1. zinc-blende InP (F-43m), Si on P's site, charge 0, spin 1/2, about Cs symmetry, nucleus: In with 3 P at 2.54 to 2.56 Å and 1 Si at 2.65 Å, 2.65 Å from the atom with the most spin: HSE06 (remark: sensitive to the k-mesh) spin density integrated over the atom's Voronoi cell 0.090 electrons, s-orbital spin population in the atom's PAW sphere 0.004 electrons, l = 1 component of the spin population in the atom's PAW sphere 0.101 electrons, d-projected spin magnetization within the atom's PAW sphere 0.019 electrons
2. reaction Ti(N(CH3)2)3(Cp)* → Ti(CH3NCH2)(N(CH3)2)2(Cp)* + H* on Si/Ti-terminated C54-TiSi2(131) (axes a < b < c): RPBE//rev-vdW-DF2 (remark: this method puts whole depositions too far uphill; an adsorbate's ring lies on the surface, and has nearly left its metal; a bond is so stretched that an adsorbate may be little more than its pieces) reaction energy with each species adsorbed separately 0.14 eV
3. bare (110) face of GaAs, C atom (bonded to H, 2 C and Mg; one of 7 alike) of intact adsorbed MgCp2, coverage 0.74 × 10¹⁴ cm⁻²: r2SCAN ΔSCF on r2SCAN+rVV10 geometries (remark: its lab check passed, but had no case like this; partly dissociated, with a bond stretched by over 18%) BE(C 1s) relative to E_vac of the surface prior to adsorption (single-line experimental calibration) 289.00 eV
4. Si(OH)3-Si(SiH3)2GeH3 in water, starting structure, before any attack on the bond at the dash: B3LYP-D4/C-PCM Si–Si distance to the leaving group 2.332 angstrom
5. a-InGaZnO (In:Ga:Zn = 1:3:6), Ga atom (neighbours O at 1.86, 1.90, 1.91 and 2.17 Å; nearest metal Zn at 2.82 Å; 1.83 Å from the defect) at an O vacancy with one H 2.4 Å away (charge 0; as H on metal; the missing O was bonded to 1 Ga and 2 Zn; the metals nearest to the vacant site are Zn at 1.6 Å, Ga at 1.8 Å, Ga at 2.7 Å, Zn at 2.9 Å and Zn at 3.4 Å): HSE06 on r2SCAN geometries (remark: a learned potential made the glass; this form is never the stable one in HSE06) s-orbital spin population in the atom's PAW sphere 0.058 electrons, p contribution to the atom's net spin in its projector augmented-wave (PAW) sphere 0.057 electrons, d spin density integrated over the atom's PAW sphere 0.011 electrons
6. clean InN(10-10) surface, reaction Zn(C2H5)2(g) → ZnC2H5* + C2H5* (dissociative adsorption; ZnC2H5 goes to the N atom and C2H5 to the In atom) at two bonded surface atoms (bare In and bare N), in-plane supercell area 1.61 nm²: rev-vdW-DF2//r2SCAN+rVV10 (remark: not checked against measurements) adsorption energy before reaction (negative if bound) -1.29 eV, E(product) − E(separated reactants) -2.37 eV
7. clean bixbyite Y2O3(111) surface, O atom (in CHO2; bonded to C, and to Y of the surface) of reacted HCOOH (split into CHO2 (on Y) and H (on O)), coverage 0.52 × 10¹⁴ cm⁻²: HSE06 ΔSCF on r2SCAN+rVV10 geometries (remark: its lab check passed, but had no case like this; other products may be lower; less sure, as electrons probably drifted into a level that the hole pulls down) BE(O 1s) relative to E_vac of the surface prior to adsorption (single-line experimental calibration) 537.11 eV, XPS chemical shift of O 1s from the substrate component 3.36 eV
8. W-site-doped 2H-WSe2 (P63/mmc) with an atomic ratio Re/(W + Re) of 2% (3.2×10²⁰ cm⁻³), bulk van der Waals crystal, ordered neutral dopants, lattice fixed at undoped-host r2SCAN+rVV10 values, mm2 (C2v) site, without spin-orbit coupling: r2SCAN on r2SCAN+rVV10 geometries (remark: not checked against measurements; another form is close in energy, and other methods may prefer it; one dopant per cell can't show mixed charge states) number of free carriers each dopant contributes to the host bands 0.00
9. gas-phase dissociation ZnEt2(NH3) → ZnEt(NH3) + C2H5: CCSD(T)//ωB97X-D3(BJ) (remark: not checked against measurements) bond dissociation energy (BDE) at 0 K 3.00 eV
10. rutile GeO2 (P4_2/mnm), W_Ge, q = +2, defect density 1×10²⁰ cm⁻³, RTA at 300 K, without phonon-carrier scattering: HSE06 (partly with r2SCAN force constants) + T-matrix and Boltzmann transport (remark: the same calculation in r2SCAN missed its lab check on dopants that give free carriers; the defect's scattering is probably a little low) upper cutoff frequency for 50% of the cumulative phonon thermal conductivity 3.9 THz, cutoff phonon mean free path for 50% accumulation of κ_lat 43 nm
11. clean (10-10) surface of wurtzite ZnO, O atom (bonded to H and C, and to Zn of the surface; donating an H bond to O) of intact adsorbed MeOH, coverage 0.75 × 10¹⁴ cm⁻²: HSE06 ΔSCF on r2SCAN+rVV10 geometries BE(O 1s) relative to E_vac of the surface prior to adsorption (single-line experimental calibration) 538.08 eV, XPS chemical shift of O 1s from the substrate component 2.71 eV
12. Bi on Ta's site in amorphous Ta4N, mean over sites: r2SCAN (remark: not checked against measurements; a learned potential made the glass; some hops differ from the host atom's; only 2 sites gave a value; sites were chosen for an easy hop of the host's atom) solute–vacancy binding energy for an adjacent Ta vacancy (positive = attraction) 0.66 eV
13. cubic BN (F-43m) with a 1.56% Si fraction on the B sublattice (1.3×10²¹ cm⁻³), without spin-orbit coupling, periodic arrangement of neutral dopant atoms, undoped bulk r2SCAN cell dimensions: r2SCAN (remark: not checked against measurements) EF − EC (rigid-band approximation, undoped host at the same electron concentration) 0.480 eV, Fermi-level density of states N(EF) for the same number of electrons in rigid host bands 4.4e+21 per eV per cm³
14. AlNi (Pm-3m), He_i, ground-state site, source gas: He: RPBE on rescaled r2SCAN geometries (remark: not checked against measurements) solution energy E_sol excluding zero-point energy 4.80 eV, dissolution energy with r2SCAN zero-point correction 4.89 eV
15. a-InGaZnO (In:Ga:Zn = 1:2:1), O atom (bonded to 2 In and 1 Ga; 2.90 Å from the defect) at an O vacancy holding one H (charge +1; as H on metal; the missing O was bonded to 1 In and 2 Ga; nearest metals Ga at 1.6 Å, Ga at 2.8 Å, In at 2.8 Å, In at 2.9 Å and Zn at 3.2 Å): r2SCAN (remark: not checked against measurements; a learned potential made the glass; without the cell's charged background, about 0.2 eV higher per unit of positive charge; with the core hole its sign may differ) O 1s BE shift (initial state only) vs. mean O BE of the defect-free film -0.23 eV, initial-state chemical shift of the O 1s XPS binding energy from the same atom's defect-free value -0.02 eV
16. the reaction hfac* + HCOOH* → Hhfac* + HCOO* on Rh(100), Hhfac: hexafluoroacetylacetone (enol), hfac: hexafluoroacetylacetonate: rev-vdW-DF2 (remark: this method missed its lab check; a lower minimum lies just before the saddle; the top lies below the separated reactants or products) Ea relative to separately adsorbed reactants -0.13 eV
17. HF2⁻-induced splitting of GeH2(SiH3)-SiH3 (SiGe model cluster) at its Ge–Si bond under aqueous conditions, no further explicit waters, etchant at 1 mol/L, direct path with no adduct: B3LYP-D4/C-PCM (remark: this method missed its lab check; with so few waters the barrier may be far off; ωB97M-V's barriers for Ge and SiGe are far above those from measured etch rates) ΔG at 25 °C from the lower to the upper of the two points defining the ωB97M-V barrier 151.9 kJ/mol
18. amorphous Al2O3 on amorphous InGaZnO4, Al atom (bonded to 3 O at 1.71 to 1.75 Å and 1 N at 2.05 Å; bonded to the added N; 2.1 Å into the amorphous Al2O3 from the interface) at an O vacancy with 2 N in place of 2 O beside it (charge +6; 0.1 Å into the amorphous Al2O3 from the interface) in a stack: HSE06 ΔSCF (remark: atoms' shifts narrowly missed their lab check; one small model of the interface; includes a wider rearrangement of the stack; an unsure alignment; atoms move off their sites; the frozen core made Al's shifts 12% off in test molecules) Al 2p core-level shift (CLS) referenced to the same atom in the defect-free cell 2.67 eV
19. gallium occupying an arsenic lattice site near the interface of Al2O3 on As-terminated GaAs(001), 1.5 Å into the GaAs from interface 2, the lower As-terminated (001) face of GaAs against Al2O3, at a site bonded to 1 Al + 1 As + 2 Ga: HSE06 (remark: one site in one model; includes a wider rearrangement of the stack; this method missed its lab check; includes rebonding) vertical charge transition level above the GaAs VBM (charge -1 → 0) 0.22 eV, E_relax after vertical transition (-1 → 0) 0.46 eV, ΔQ (0/-1) 18.0 amu^½ Å
20. MgO (Fm-3m), B on Mg's site next to Ga on Mg's site, charge +1, spin 1/2, about Cs symmetry, nucleus: O with 1 B at 1.53 Å and 5 Mg at 2.09 to 2.40 Å, 1.53 Å from the atom with the most spin, mean of 2 alike: HSE06 (remark: this charge is never the stable one) a_iso(¹⁷O) -62.5 MHz, ¹⁷O dipolar hyperfine coupling T (A∥ = a_iso + 2T) -6.14 MHz, ¹⁷O NQCC -4.27 MHz, electric field gradient asymmetry parameter 0.07, spin density integrated over the atom's Voronoi cell 0.044 electrons, s-orbital spin population in the atom's PAW sphere 0.006 electrons
21. amorphous In2O3 (a-In2O3), In atom (bonded to 5 O; 3.35 Å from the defect) at interstitial H (charge -1; as H on metal; nearest metals In at 1.9 Å, In at 2.0 Å, In at 2.8 Å, In at 3.3 Å and In at 3.6 Å): HSE06 on r2SCAN geometries (remark: such values missed their lab check, which had only other elements; a learned potential made the glass; usually not the lowest form at this charge) ¹¹⁵In C_Q -268 MHz
22. gaseous Hf(NHMe)(OMe)3, name: trimethoxo(methylamido)hafnium: binary-encounter-Bethe (BEB) theory on G0W0 levels//ωB97X-D3(BJ) (remark: not checked against measurements) total electron ionization (EI) cross-section maximum 25.4 Å², energy of the electron-impact ionisation cross-section maximum 78 eV
23. wurtzite GaN, W_i, charge +1, spin 1/2, about Cs symmetry, nucleus: Ga with 4 N at 1.93 to 1.95 Å, 4.96 Å from the atom with the most spin, mean of 2 alike: PBEsol on HSE06 geometries CQ(⁶⁹Ga) -6.43 MHz, spin density integrated over the atom's Voronoi cell 0.003 electrons
24. InAs(111)B-2×2 free of foreign adsorbates, reaction AsH2C(CH3)3(g) → AsHC(CH3)3* + H* (dissociative adsorption) at two atoms of one trimer (bare As and bare As), in-plane supercell area 1.92 nm²: RPBE//r2SCAN+rVV10 (remark: r2SCAN+rVV10 missed its lab check on barriers) forward reaction barrier from the adsorbed state 1.72 eV, ΔETS with reactants at infinite separation as reference 1.97 eV, reverse barrier 1.29 eV, Ea,overall (largest energy increase from any state to a later one) 1.97 eV
25. surface reaction Al(CH3)2I* → Al(CH3)2* + I* on aluminum-terminated D023-ZrAl3(110): optB88-vdW//rev-vdW-DF2 (remark: this method puts whole depositions too far uphill) reaction energy with each species adsorbed separately -0.21 eV
26. a free-standing (001) film of 6 cation layers cut from antipolar orthorhombic (Pbca) ZrO2, indexed on a 10.1 × 5.3 × 5.1 Å cell, bare, doped with 2 La for Zr and 1 O vacancy per 53 Å² cell, dopants in the second cation layer: r2SCAN+rVV10 (remark: this method missed its lab check; the doped film is only metastable with the dopants in the middle) E_seg vs. slab center (negative favors segregation) -0.645 eV per La
27. amorphous In-Ga-O with In:Ga = 1:2, O atom (bonded to 1 In and 2 Ga at 1.84 to 2.12 Å) (the lower in coupling of 2 such), defect-free, melt-quenched sample 4: LAK on r2SCAN geometries (remark: such values missed their lab check; a learned potential made the glass) nuclear quadrupole coupling constant C_Q of ¹⁷O 4.46 MHz
28. MgF2(110), ligand transfer F* + Al(CH3)3 → CH3* + AlF(CH3)2, which hands CH3 to a top Mg atom (originally bonded to 5 F; already with 1 CH3 in place of as many F), 1.58 nm² cell: HSE06-D3(BJ)//r2SCAN+rVV10 (remark: not checked against measurements) adsorption energy before reaction (negative if bound) -1.42 eV
29. w-AlN, Ga_Al–Hf_Al complex, net charge +1 e: r2SCAN (remark: such values missed their lab check, which had only other elements) aluminum 2p initial-state core-level shift (CLS) in binding energy with respect to the pristine crystal, for the one atom with the lower value among 2 inequivalent types 3.9 Å from the center of the defect 0.34 eV, initial-state ΔEB(Al 2p) w.r.t. perfect crystal (one atom at r = 3.9 Å from defect center, higher-valued of 2 site types at this r) 0.55 eV, mean Al 2p BE shift vs. defect-free bulk in the initial-state approximation (2 atoms 4.5 Å from the defect centre, lower-valued of 2 groups at this distance) 0.28 eV, initial-state ΔEB(Al 2p) w.r.t. perfect crystal (avg. of 2 atoms at r = 4.5 Å from defect center, higher-valued of 2 site types at this r) 0.54 eV
30. ScAl3 (Pm-3m), randomly placed interstitial F atoms, 2.9 defects per 100 lattice sites: r2SCAN on PBEsol geometries (remark: the interstitials may not be on their most stable site) electronic density of states at the Fermi energy, N(EF) 0.31 states/(eV atom)
31. substitution step from [Ge(OH)4] + C4H6O5 to [Ge(C4H5O5)(OH)3] + H2O in water, ligand, in any protonation state: L-malate: DLPNO-CCSD(T)/CBS//B3LYP-D4 plus ωB97M-V/SMD solvation with no outer waters (remark: not checked against measurements, and ωB97M-V/SMD's mean absolute error on binding constants is 9.3 log units) log_10 K (25 °C) -3.5
32. monoclinic (P21/c) Hf0.5Zr0.5O2 with Al on 6.25% of the cation sites and Cl on 3.12% of the anion sites, stress-free, one quasi-random Hf15Zr15Al2O62Cl2 cell: HSE06 on r2SCAN+rVV10 geometries (remark: not checked against measurements) theoretical VBM–CBM gap (counting any defect levels) 5.38 eV